DFT results

a model fitted to full electron-phonon transport (PBEsol, on bands fitted to HSE06's, with spin-orbit coupling) run on chalcopyrite zinc silicon arsenide finished: optimised power factor S²σ for hole doping (directional mean, model calibrated on full matrix elements) = 19 μW/(cm K²)